DFT results

| compound | case | method | remark | energy relative to the wurtzite film [meV per formula unit] |
|---|---|---|---|---|
| layered hexagonal Al$_{0.67}$Sc$_{0.33}$N doped with 16.7 cat% Y, held flat | clamped to the wurtzite phase's (0001) plane at +1% biaxial strain, one quasi-random Al24Sc16Y8N48 cell | r²SCAN+rVV10 | not checked against measurements | 131.6 |
| layered hexagonal phase of AlN containing magnesium at 16.7% and titanium at 16.7% of the cation sites, constrained to stay flat | clamped to the wurtzite phase's (0001) plane at 0% biaxial strain, one quasi-random Al32Mg8Ti8N48 cell | LDA | not checked against measurements | 213.8 |
| layered hexagonal GaN doped with 8.33 cat% In, held flat | clamped to the wurtzite phase's (0001) plane at +1% biaxial strain, one quasi-random Ga44In4N48 cell | HSE06 on r²SCAN+rVV10 geometries | not checked against measurements | 520.2 |
| layered hexagonal GaN doped with 33.3 cat% Gd, held flat | clamped to the wurtzite phase's (0001) plane at -1% biaxial strain, one quasi-random Ga32Gd16N48 cell | r2SCAN | not checked against measurements | 371.5 |